First-principles data

Crystal  Symmetry  Functional  Remark  Result
trigonal Mg5Zn3Ta4O18  P3  the Bethe-Salpeter equation (on r2SCAN's bands, from G0W0's gap)  -  theoretical photon energy of the first bright exciton (counted from G0W0's gap) 5.52 eV
tetragonal ThSb2 (thorium diantimonide)  P4/nmm  LDA  -  theoretical band gap 0.00 eV
monoclinic NaCa3Cu2O6  Cm  PBEsol  -  volume 12.1 Å³/atom
orthorhombic LaO(IO3)  Pca21  r2SCAN  -  electronic permittivity 4.22
rhombohedral Sr3YRhO6  R-3c  HSE06  -  theoretical least direct gap 4.16 eV
cubic AgS2  Pa-3  r2SCAN  -  width of the clear window above the lowest plasmon 0.68 eV; width of the hyperbolic range of photon energy 0.00 eV; chroma C* 34; lightness L* 33; redness a* 30; yellowness b* -15
cubic LaTh3  Pm-3m  r2SCAN+rVV10  -  magnetic moment 0.00 μB/atom
rhombohedral KHf2(AsO4)3  R-3c  r2SCAN+rVV10  -  volume 16.0 Å³/atom
monoclinic Zr5Ti9S28  P2/m  r2SCAN  -  electronic permittivity 12.10
Ni3Si8  Pm-3m  PBEsol  -  volume 13.6 Å³/atom
tetragonal Mg3In2As4  P-42m  rev-vdW-DF2  -  volume 26.4 Å³/atom
orthorhombic K2AgAs  Cmcm  r2SCAN+rVV10 with independent particles and r2SCAN+rVV10's gap, where absorption reaches 1 per μm  by direct transitions alone, 0.36 eV above the indirect gap  photon energy at which absorption reaches 1 per μm 1.83 eV